DFT results

Formula; Space group; Functional; γ_surf [J/m2]
ZrRh(110) surface; Pm3̄m; r²SCAN+rVV10; 1.73